hexagonal La2O3, vacancy–Ge defect pair (V_La–Ge_La), charge -1, spin 1/2, about C1 symmetry, nucleus: La with 7 O at 2.33 to 2.73 Å, 2.59 Å from the atom with the most spin by r2SCAN on HSE06 geometries (remark: this charge is never the stable one; the isotropic part lacks core polarization) -> ¹³⁹La Fermi contact hyperfine coupling 12.5 MHz, ¹³⁹La dipolar hyperfine term A_dip (A∥ = A_iso + 2A_dip) 25.8 MHz